Relaxed structures from a DFT study of these cases:
- a Ga vacancy with added H near the interface of amorphous HfO2 on amorphous InGaZnO4
- a Ga vacancy near the interface of amorphous HfO2 on amorphous InGaZnO4

They can include metastable forms and reference structures, such as a clean host or a free molecule. Learned potentials proposed many of the starting structures, and made any amorphous part.

A periodic cell (Ga19Hf40In20O160Zn20, charge -1), relaxed in r2SCAN:
259
Lattice="11 0 0 0 11 0 0 0 26.3517" pbc="T T T"
O 7.869 1.047 0.057
O 6.055 8.386 0.101
In 1.726 9.308 0.233
O 4.382 5.698 0.434
O 5.18 0.081 0.465
Ga 0.865 4.335 0.714
O 3.442 8.261 0.665
In 9.527 2.155 0.892
O 10.367 5.589 0.887
Zn 5.234 2.018 1.005
O 0.207 7.954 1.12
O 7.613 9.78 1.532
Zn 6.977 7.488 1.588
O 7.176 5.413 1.7
In 4.85 9.565 1.825
O 0.743 10.29 1.837
In 1.879 1.04 1.914
In 9.689 9.56 1.855
O 0.748 2.845 1.985
O 1.842 5.365 1.978
Zn 7.264 0.593 2.088
O 3.657 2.153 2.208
Ga 8.992 5.509 2.243
In 3.643 6.6 2.201
O 8.779 7.454 2.307
O 6.624 2.421 2.363
Ga 0.655 6.769 2.475
O 9.263 0.84 2.632
O 9.217 3.655 2.656
O 5.367 7.745 2.783
O 3.203 10.44 2.821
Zn 2.952 3.776 2.906
Zn 6.19 4.206 2.937
O 1.99 7.825 3.127
O 5.837 10.86 3.419
O 4.5 4.896 3.47
O 10.459 5.932 3.639
Ga 1.613 9.617 3.575
Zn 4.213 0.928 3.734
In 0.104 3.848 3.795
Zn 8.125 2.46 3.874
O 10.333 9.292 3.913
O 1.232 0.623 4.081
In 9.127 7.615 4.528
In 10.186 0.395 4.575
O 1.995 4.03 4.586
O 7.676 5.997 4.551
In 5.804 7.206 4.761
Ga 6.8 10.404 4.896
O 6.736 3.305 5.029
O 3.695 6.861 4.966
O 7.296 8.679 4.992
O 8.14 0.722 5.22
O 10.194 2.658 5.208
O 3.725 1.717 5.416
O 2.082 9.441 5.427
In 3.649 4.847 5.558
Ga 7.263 4.822 5.92
In 2.027 0.571 6.115
Zn 5.404 2.174 6.109
Ga 3.027 8.048 6.16
O 5.649 5.639 6.334
O 5.934 0.113 6.377
O 10.957 10.761 6.432
O 9.921 7.519 6.479
O 4.775 8.523 6.744
Zn 0.381 8.813 6.796
Ga 10.654 3.078 6.952
Ga 7.715 1.014 7.093
O 0.088 4.79 7.449
O 8.346 4.907 7.416
O 1.83 7.437 7.392
O 1.005 1.919 7.594
O 3.29 4.47 7.566
Ga 9.765 6.116 7.614
Ga 4.827 10.17 7.592
O 6.492 2.317 7.715
Zn 5.611 7.026 7.725
O 9.203 2.198 7.774
O 3.064 10.668 7.807
O 8.471 10.59 7.978
Zn 1.767 5.627 8.108
In 10.392 0.399 8.383
O 7.236 7.306 8.705
O 0.457 9.573 8.753
In 7.88 3.504 8.993
Zn 2.151 2.178 9.076
O 5.857 10.521 9.056
Ga 4.222 4.555 9.242
O 4.547 6.448 9.214
In 7.613 9.234 9.247
O 10.205 6.686 9.362
Ga 2.28 9.787 9.433
Zn 5.548 1.457 9.457
O 3.969 2.692 9.576
O 3.891 8.948 9.9
O 6.131 4.497 9.991
O 2.473 5.398 10.075
Ga 10.863 8.334 10.057
O 2.135 0.399 10.324
O 7.184 2.055 10.335
O 10.021 0.899 10.355
Ga 3.235 7.204 10.487
In 6.327 6.583 10.56
O 1.611 8.208 10.572
O 9.171 3.966 10.68
O 9.293 9.102 10.677
O 1.352 2.777 10.819
Ga 9.674 5.72 10.88
O 6.525 8.79 11.069
Ga 4.973 9.903 11.118
O 5.095 0.733 11.33
In 8.303 0.737 11.425
Zn 0.629 0.96 11.393
Ga 1.7 4.426 11.544
In 3.4 1.832 11.606
O 8.176 6.456 11.64
Zn 6.666 3.394 11.758
O 0.194 5.492 11.875
O 4.557 6.732 11.854
O 3.384 3.879 12.255
In 8.248 8.564 12.497
In 9.859 3.184 12.622
O 4.235 9.463 12.758
O 7.935 2.26 12.933
Ga 4.14 5.347 13.036
O 7.702 10.606 12.997
O 10.704 1.222 13.103
O 6.041 4.565 13.149
O 10.646 7.578 13.087
O 2.528 0.914 13.261
O 0.876 3.719 13.476
O 2.357 6.295 13.477
Zn 5.357 8.175 13.481
Zn 7.704 5.798 13.647
O 7.058 7.583 13.837
O 9.929 8.633 13.836
O 9.414 4.739 13.916
Hf 0.385 5.834 14.024
Zn 3.131 10.172 14.123
Zn 10.366 10.477 14.057
Hf 1.393 2.011 14.476
Hf 7.346 0.963 14.615
O 4.39 5.554 14.896
O 1.859 8.749 14.899
O 5.593 2.226 15.025
Hf 3.014 7.122 15.343
Hf 5.773 4.219 15.351
O 4.682 8.274 15.362
O 8.889 10.905 15.364
O 0.604 0.25 15.483
O 7.409 5.241 15.642
O 8.389 2.42 15.687
O 2.814 2.598 15.781
O 10.296 6.075 15.811
O 6.052 10.837 15.778
O 0.028 2.743 15.881
O 1.694 5.584 15.868
O 3.27 10.777 16.012
Hf 9.245 4.329 16.109
Hf 4.503 1.242 16.493
Hf 9.915 1.154 16.555
Hf 1.315 9.682 16.709
Hf 5.863 9.027 16.794
O 7.534 8.019 16.921
O 2.399 7.782 17.243
O 10.805 8.249 17.182
O 5.479 4.255 17.32
Hf 1.768 3.371 17.439
Hf 0.609 6.401 17.429
O 10.891 4.341 17.593
O 10.432 10.61 17.813
O 8.368 4.647 17.908
O 5.104 7.393 17.913
O 5.829 1.449 18.033
Hf 6.751 6.079 18.118
Hf 9.035 8.739 18.145
O 3.462 2.291 18.217
O 9.293 1.977 18.296
O 2.262 10.251 18.347
O 5.09 9.903 18.533
O 1.018 2.01 18.641
O 2.116 5.113 18.572
O 7.924 10.379 18.559
Hf 3.538 8.486 19.02
Hf 5.214 3.208 19.12
O 8.115 7.165 19.198
Hf 9.83 3.785 19.262
O 10.593 6.1 19.308
Hf 9.648 0.421 19.631
Hf 6.29 0.242 19.736
Hf 2.536 0.843 19.658
O 5.841 5.277 19.684
O 1.661 7.766 19.738
O 9.969 8.914 19.987
O 6.823 2.485 20.155
O 4.527 1.259 20.355
Hf 1.383 5.752 20.373
O 8.626 4.763 20.512
O 0.494 0.17 20.592
O 2.974 9.921 20.627
O 9.669 2.209 20.748
O 0.409 4.026 20.725
O 4.264 7.582 20.664
O 4.157 3.818 20.772
O 8.095 0.16 20.92
Hf 9.254 6.675 20.897
Hf 0.785 9.118 21.049
O 2.253 1.987 21.376
O 5.973 9.91 21.448
Hf 4.677 5.698 21.571
Hf 7.543 3.518 21.717
O 0.149 7.003 21.761
Hf 0.361 2.236 21.86
O 7.904 7.811 21.858
O 2.549 5.914 21.988
Hf 4.114 2.32 22.301
O 6.515 5.184 22.27
Hf 4.171 9.213 22.251
Hf 7.891 9.763 22.386
O 2.071 8.672 22.616
O 10.066 9.543 22.572
O 4.019 0.215 22.836
O 6.155 2.406 22.864
O 8.95 5.616 22.852
O 5.089 7.371 23.093
O 4.151 4.271 23.2
O 8.709 2.877 23.253
O 0.595 0.804 23.445
Hf 1.524 6.941 23.444
O 0.395 3.388 23.517
Hf 7.243 6.707 23.553
O 8.503 0.105 24.011
O 7.252 8.75 24.114
O 3.249 2.113 24.286
Hf 9.677 4.412 24.342
Hf 10.388 10.408 24.372
O 3.959 9.257 24.508
O 6.11 0.297 24.563
Hf 7.302 1.981 24.568
O 0.09 6.006 24.606
O 2.949 6.321 24.701
Hf 4.113 0.235 24.863
O 5.888 5.817 24.88
O 0.599 8.62 24.889
Hf 1.188 2.053 24.994
Hf 3.991 4.334 25.166
O 8.482 6.341 25.253
Hf 4.579 7.403 25.308
O 8.22 3.599 25.603
O 5.554 3.05 25.73
Hf 7.259 10.016 25.787
O 10.782 0.8 25.916
O 10.731 3.334 25.924
Hf 10.147 7.262 25.869
O 9.29 9.244 25.912
O 2.248 3.68 26.003
O 2.372 0.38 26.107
Zn 6.828 4.809 26.256

A periodic cell (Ga19Hf40In20O160Zn20, charge -1), relaxed in r2SCAN:
259
Lattice="11 0 0 0 11 0 0 0 26.3517" pbc="T T T"
O 7.87 1.033 0.051
O 6.059 8.38 0.094
In 1.729 9.302 0.232
O 4.385 5.695 0.436
O 5.174 0.082 0.463
Ga 0.879 4.335 0.713
O 3.445 8.257 0.668
In 9.523 2.163 0.878
O 10.372 5.586 0.886
Zn 5.233 2.018 1.004
O 0.209 7.953 1.118
O 7.61 9.776 1.53
Zn 6.977 7.49 1.59
O 7.179 5.415 1.7
In 4.85 9.568 1.825
In 9.691 9.569 1.845
O 0.748 10.291 1.831
In 1.881 1.043 1.911
O 0.759 2.852 1.988
O 1.844 5.371 1.98
Zn 7.267 0.597 2.076
O 3.659 2.157 2.207
Ga 8.995 5.512 2.238
In 3.643 6.601 2.203
O 8.781 7.457 2.302
O 6.63 2.432 2.351
Ga 0.655 6.773 2.477
O 9.27 0.834 2.604
O 9.22 3.657 2.65
O 5.367 7.75 2.782
O 3.203 10.441 2.824
Zn 2.953 3.773 2.919
Zn 6.178 4.215 2.933
O 1.987 7.832 3.13
O 5.835 10.874 3.404
O 4.491 4.908 3.475
O 10.455 5.938 3.639
Ga 1.607 9.624 3.572
Zn 4.207 0.93 3.736
In 0.105 3.859 3.789
Zn 8.113 2.481 3.863
O 10.332 9.306 3.906
O 1.232 0.636 4.07
In 9.119 7.634 4.518
In 10.182 0.418 4.552
O 1.991 4.043 4.593
O 7.663 6.024 4.557
In 5.798 7.231 4.767
Ga 6.801 10.429 4.882
O 6.724 3.331 5.017
O 3.69 6.883 4.969
O 7.292 8.705 4.989
O 8.131 0.762 5.189
O 10.191 2.672 5.199
O 3.71 1.736 5.407
O 2.066 9.458 5.43
In 3.631 4.873 5.572
Ga 7.248 4.843 5.917
In 2.013 0.6 6.113
Zn 5.388 2.207 6.094
Ga 3.018 8.068 6.163
O 5.631 5.651 6.336
O 5.923 0.149 6.35
O 10.944 10.799 6.412
O 9.914 7.551 6.469
O 4.767 8.548 6.742
Zn 0.381 8.847 6.766
Ga 10.648 3.101 6.941
Ga 7.707 1.067 7.064
O 0.086 4.812 7.426
O 8.34 4.934 7.406
O 1.816 7.457 7.386
O 0.995 1.948 7.595
O 3.268 4.508 7.587
Ga 9.765 6.137 7.59
Ga 4.82 10.21 7.565
O 6.476 2.357 7.699
Zn 5.58 7.036 7.726
O 9.189 2.236 7.764
O 3.061 10.7 7.8
O 8.454 10.629 7.924
Zn 1.745 5.663 8.133
In 10.372 0.424 8.365
O 7.214 7.314 8.686
O 0.479 9.622 8.712
In 7.869 3.545 8.985
O 5.846 10.56 9.03
Zn 2.12 2.26 9.084
O 4.524 6.489 9.23
In 7.578 9.258 9.17
Ga 4.199 4.601 9.264
O 10.227 6.689 9.336
Zn 5.527 1.493 9.442
Ga 2.281 9.847 9.437
O 3.955 2.739 9.585
O 3.876 8.998 9.938
O 6.128 4.546 10
Ga 10.857 8.374 9.982
O 2.446 5.448 10.109
O 2.121 0.466 10.317
O 10.006 0.934 10.335
O 7.16 2.107 10.321
Ga 3.216 7.25 10.506
O 9.261 9.134 10.521
In 6.325 6.627 10.566
O 1.587 8.256 10.56
O 9.178 3.985 10.686
O 1.329 2.857 10.826
Ga 9.684 5.736 10.859
O 6.53 8.819 11.04
Ga 4.983 9.933 11.137
O 5.084 0.767 11.314
In 8.278 0.777 11.385
Zn 0.609 1.026 11.375
In 3.393 1.881 11.603
Ga 1.669 4.497 11.606
O 8.206 6.499 11.634
Zn 6.668 3.448 11.761
O 0.167 5.637 11.929
O 4.557 6.783 11.867
O 3.382 3.925 12.262
In 8.304 8.602 12.399
In 9.833 3.197 12.641
O 4.313 9.515 12.808
O 7.91 2.272 12.922
O 7.728 10.612 12.949
Ga 4.153 5.389 13.029
O 10.387 8.775 13.022
O 10.699 1.253 13.095
O 6.069 4.629 13.156
O 2.542 0.951 13.265
O 0.867 3.74 13.458
O 2.319 6.333 13.477
Zn 5.456 8.255 13.541
Zn 7.759 5.875 13.716
O 7.182 7.686 13.843
O 9.405 4.733 13.959
O 10.374 7.656 13.981
Zn 10.375 10.446 14.014
Hf 0.355 5.85 14.09
Zn 3.155 10.221 14.129
Hf 1.374 2.022 14.467
Hf 7.345 0.938 14.59
O 4.378 5.558 14.889
O 1.927 8.801 14.899
O 5.595 2.227 14.997
Hf 5.768 4.221 15.331
Hf 3.022 7.143 15.33
O 8.903 10.848 15.307
O 4.729 8.256 15.388
O 0.602 0.227 15.453
O 8.372 2.359 15.685
O 7.405 5.236 15.685
O 2.794 2.601 15.788
O 6.067 10.83 15.772
O 10.994 2.718 15.873
O 1.684 5.615 15.855
O 10.272 5.987 15.92
O 3.287 10.802 16.033
Hf 9.241 4.266 16.154
Hf 9.908 1.1 16.527
Hf 4.522 1.257 16.489
Hf 1.336 9.673 16.707
Hf 5.9 9.025 16.821
O 7.552 7.978 16.916
O 2.423 7.773 17.238
O 10.834 8.221 17.172
O 5.465 4.22 17.301
Hf 1.783 3.33 17.47
Hf 0.627 6.373 17.454
O 10.917 4.279 17.637
O 10.452 10.573 17.787
O 8.363 4.576 17.942
O 5.134 7.382 17.929
O 5.852 1.431 18.03
Hf 6.771 6.052 18.096
Hf 9.057 8.696 18.134
O 3.485 2.269 18.224
O 9.316 1.927 18.284
O 2.28 10.218 18.354
O 5.102 9.886 18.55
O 7.929 10.332 18.523
O 1.047 1.949 18.649
O 2.138 5.089 18.579
Hf 3.556 8.459 19.019
Hf 5.236 3.192 19.119
O 8.139 7.125 19.191
Hf 9.835 3.727 19.279
O 10.605 6.078 19.321
Hf 9.682 0.368 19.619
Hf 6.309 0.222 19.73
Hf 2.566 0.806 19.662
O 5.864 5.245 19.671
O 1.677 7.733 19.735
O 9.987 8.921 19.971
O 6.845 2.466 20.156
O 4.553 1.239 20.358
Hf 1.391 5.72 20.382
O 8.655 4.726 20.538
O 0.524 0.136 20.595
O 2.994 9.891 20.629
O 9.702 2.15 20.742
O 0.426 3.989 20.726
O 4.279 7.557 20.669
O 4.174 3.8 20.771
O 8.114 0.121 20.89
Hf 9.262 6.642 20.905
Hf 0.806 9.09 21.044
O 2.273 1.962 21.372
O 5.987 9.896 21.454
Hf 4.683 5.681 21.569
Hf 7.528 3.51 21.723
O 0.158 6.984 21.761
Hf 0.382 2.198 21.858
O 7.913 7.795 21.851
O 2.556 5.895 21.994
Hf 4.123 2.303 22.302
O 6.52 5.181 22.27
Hf 4.187 9.197 22.256
Hf 7.905 9.746 22.378
O 2.083 8.653 22.617
O 10.077 9.528 22.568
O 4.028 0.199 22.837
O 6.156 2.388 22.867
O 8.957 5.617 22.864
O 5.098 7.362 23.101
O 8.703 2.874 23.25
O 4.16 4.258 23.2
O 0.616 0.782 23.448
Hf 1.531 6.927 23.448
O 0.395 3.364 23.511
Hf 7.249 6.702 23.558
O 8.511 0.099 23.999
O 7.27 8.739 24.109
O 3.258 2.1 24.285
Hf 9.69 4.394 24.338
Hf 10.395 10.397 24.368
O 3.961 9.245 24.513
O 6.115 0.281 24.562
Hf 7.305 1.966 24.569
O 0.094 5.994 24.608
O 2.955 6.307 24.701
Hf 4.117 0.223 24.864
O 5.894 5.802 24.882
O 0.604 8.608 24.887
Hf 1.198 2.044 24.996
Hf 4.005 4.325 25.166
O 8.481 6.331 25.265
Hf 4.583 7.391 25.314
O 8.24 3.578 25.613
O 5.568 3.04 25.725
Hf 7.265 10.004 25.784
O 10.779 0.8 25.907
O 10.748 3.334 25.923
Hf 10.15 7.253 25.869
O 9.296 9.239 25.911
O 2.262 3.67 26.004
O 2.373 0.375 26.106
Zn 6.853 4.805 26.252

A periodic cell (Ga19Hf40In20O160Zn20, net moment 1 μB), relaxed in r2SCAN:
259
Lattice="11 0 0 0 11 0 0 0 26.3517" pbc="T T T"
O 7.869 1.03 0.039
O 6.062 8.386 0.075
In 1.728 9.322 0.221
O 4.38 5.705 0.434
O 5.18 0.08 0.457
Ga 0.87 4.347 0.72
O 3.44 8.27 0.666
In 9.502 2.175 0.881
O 10.369 5.599 0.88
Zn 5.233 2.016 1
O 0.213 7.968 1.11
O 7.611 9.772 1.522
Zn 6.988 7.503 1.573
O 7.181 5.424 1.694
In 4.847 9.57 1.821
In 9.693 9.58 1.84
O 0.748 10.3 1.828
In 1.884 1.048 1.92
O 0.78 2.865 1.998
O 1.845 5.384 1.976
Zn 7.263 0.587 2.072
O 3.67 2.15 2.208
Ga 8.995 5.513 2.236
In 3.641 6.607 2.204
O 6.648 2.425 2.333
O 8.79 7.46 2.291
Ga 0.653 6.782 2.468
O 9.266 0.838 2.607
O 9.226 3.659 2.65
O 5.375 7.749 2.763
O 3.205 10.438 2.825
Zn 2.94 3.776 2.883
Zn 6.186 4.202 2.901
O 1.988 7.831 3.132
O 4.504 4.888 3.449
O 5.84 10.866 3.403
O 10.461 5.939 3.634
Ga 1.611 9.621 3.567
Zn 4.213 0.926 3.733
In 0.108 3.861 3.796
Zn 8.125 2.461 3.854
O 10.343 9.298 3.9
O 1.242 0.618 4.076
In 10.191 0.404 4.55
O 7.691 5.992 4.535
In 9.134 7.621 4.507
O 2.003 4.025 4.579
In 5.822 7.194 4.73
O 3.714 6.854 4.941
Ga 6.81 10.399 4.869
O 6.738 3.29 5.021
O 7.302 8.675 4.983
O 8.146 0.72 5.195
O 10.197 2.64 5.186
O 3.726 1.705 5.418
O 2.075 9.431 5.432
In 3.668 4.832 5.527
Ga 7.271 4.811 5.894
In 2.031 0.568 6.11
Zn 5.407 2.174 6.096
Ga 3.036 8.031 6.137
O 5.658 5.626 6.307
O 5.947 0.113 6.351
O 10.955 10.769 6.407
O 9.929 7.519 6.463
O 4.773 8.525 6.731
Zn 0.405 8.813 6.722
Ga 10.659 3.039 6.928
Ga 7.72 1.01 7.063
O 0.113 4.757 7.362
O 8.355 4.889 7.393
O 1.838 7.401 7.359
O 3.313 4.417 7.534
Ga 9.796 6.073 7.541
O 1.008 1.898 7.603
Ga 4.84 10.18 7.558
O 6.491 2.299 7.711
Zn 5.608 7.016 7.681
O 9.205 2.183 7.768
O 3.084 10.679 7.815
O 8.482 10.582 7.942
Zn 1.785 5.584 8.037
In 10.402 0.375 8.363
O 7.219 7.284 8.689
O 0.52 9.562 8.688
In 7.87 3.489 8.963
O 5.865 10.514 9.03
Zn 2.15 2.165 9.085
Ga 4.226 4.536 9.203
O 4.528 6.439 9.157
In 7.606 9.218 9.169
O 10.256 6.582 9.304
Zn 5.527 1.425 9.449
Ga 2.313 9.806 9.431
O 3.967 2.677 9.597
Ga 10.918 8.257 9.892
O 6.125 4.487 9.956
O 2.458 5.377 10.017
O 3.897 8.96 9.974
O 2.142 0.403 10.342
O 10.023 0.821 10.344
O 7.157 2.06 10.332
Ga 3.235 7.181 10.436
In 6.302 6.569 10.523
O 9.355 8.992 10.546
O 1.612 8.174 10.551
O 9.198 3.89 10.672
O 1.332 2.78 10.829
Ga 9.709 5.639 10.826
O 6.579 8.806 11.042
Ga 4.997 9.864 11.188
O 5.102 0.707 11.36
In 8.274 0.73 11.376
Zn 0.62 0.96 11.391
Ga 1.702 4.444 11.489
In 3.402 1.844 11.625
O 8.193 6.375 11.578
Zn 6.621 3.385 11.739
O 4.543 6.713 11.779
O 0.201 5.519 11.905
O 3.368 3.911 12.244
In 8.327 8.457 12.302
In 9.814 3.153 12.638
O 7.85 2.175 12.948
O 4.45 9.485 12.914
Ga 4.162 5.382 12.998
O 8.138 10.488 12.989
O 10.673 1.259 13.092
O 6.049 4.57 13.127
O 2.498 0.921 13.261
O 10.357 7.671 13.35
O 2.337 6.326 13.503
O 0.886 3.686 13.555
Zn 7.71 5.769 13.635
O 7.298 7.633 13.84
Zn 5.623 8.376 13.827
O 9.411 4.706 13.914
Zn 9.969 10.614 13.99
Hf 0.491 5.662 14.09
Zn 3.179 10.212 14.12
O 10.48 8.664 14.228
Hf 1.331 1.921 14.543
Hf 7.244 1.036 14.673
O 4.428 5.608 14.846
O 1.987 8.774 14.884
O 5.511 2.253 15.062
Hf 5.754 4.245 15.376
Hf 3.084 7.155 15.375
O 0.431 0.206 15.478
O 8.688 10.9 15.484
O 7.417 5.219 15.606
O 4.774 8.277 15.556
O 8.266 2.427 15.725
O 2.737 2.604 15.822
O 10.342 6.021 15.81
O 5.928 10.844 15.761
O 10.894 2.726 15.861
O 1.748 5.573 15.89
O 3.106 10.868 16.003
Hf 9.24 4.324 16.124
Hf 4.443 1.233 16.537
Hf 9.8 1.148 16.595
Hf 1.304 9.681 16.654
O 7.555 7.841 16.928
Hf 6.002 9.121 17.026
O 2.407 7.774 17.249
O 10.801 8.238 17.173
O 5.46 4.337 17.333
Hf 0.625 6.401 17.447
Hf 1.761 3.365 17.494
O 10.896 4.326 17.618
O 10.239 10.59 17.83
O 8.368 4.654 17.914
O 5.84 1.517 18.019
Hf 6.779 6.109 18.143
O 5.178 7.519 18.082
Hf 9.009 8.697 18.144
O 9.239 1.957 18.347
O 3.447 2.299 18.25
O 7.508 10.092 18.335
O 2.115 10.246 18.358
O 4.86 10.076 18.512
O 2.125 5.117 18.594
O 0.972 1.973 18.651
Hf 3.504 8.516 19.04
Hf 5.217 3.254 19.141
Hf 9.825 3.756 19.279
O 10.592 6.122 19.315
O 8.138 7.16 19.261
Hf 6.257 0.279 19.699
Hf 9.789 0.406 19.689
Hf 2.545 0.822 19.678
O 5.839 5.296 19.713
O 1.645 7.766 19.741
O 9.969 9.06 19.951
O 6.811 2.504 20.179
O 4.529 1.278 20.367
Hf 1.382 5.763 20.388
O 8.625 4.736 20.516
O 2.962 9.93 20.629
O 8.109 0.079 20.732
O 0.567 0.192 20.654
O 0.396 4.045 20.729
O 4.236 7.612 20.699
O 9.709 2.185 20.788
O 4.148 3.841 20.78
Hf 9.255 6.625 20.94
Hf 0.79 9.117 21.064
O 2.267 2.021 21.362
O 5.977 9.941 21.443
Hf 4.668 5.722 21.581
Hf 7.514 3.548 21.748
O 0.14 7.031 21.766
Hf 0.391 2.268 21.894
O 7.928 7.817 21.862
O 2.537 5.923 22.003
Hf 4.112 2.336 22.309
O 6.507 5.215 22.283
Hf 4.175 9.221 22.266
Hf 7.893 9.773 22.34
O 10.081 9.579 22.541
O 2.078 8.681 22.62
O 4.008 0.226 22.836
O 6.147 2.414 22.874
O 8.941 5.612 22.857
O 5.096 7.393 23.109
O 4.152 4.288 23.204
O 8.691 2.907 23.272
O 0.609 0.826 23.457
O 0.398 3.416 23.54
Hf 1.52 6.955 23.462
Hf 7.238 6.731 23.568
O 8.501 0.133 23.954
O 7.27 8.778 24.082
O 3.253 2.129 24.289
Hf 9.676 4.419 24.37
Hf 10.376 10.431 24.36
O 3.951 9.267 24.514
O 6.105 0.303 24.555
Hf 7.294 1.986 24.577
O 0.078 6.022 24.605
O 2.941 6.327 24.706
Hf 4.11 0.246 24.862
O 5.887 5.823 24.883
O 0.593 8.633 24.878
Hf 1.194 2.059 25.018
Hf 3.994 4.338 25.17
O 8.478 6.344 25.256
Hf 4.57 7.406 25.318
O 8.233 3.588 25.644
O 5.56 3.053 25.727
Hf 7.25 10.018 25.772
O 10.769 0.807 25.911
O 10.738 3.339 25.937
Hf 10.142 7.281 25.869
O 9.284 9.26 25.892
O 2.254 3.688 26.012
O 2.37 0.399 26.108
Zn 6.831 4.816 26.253
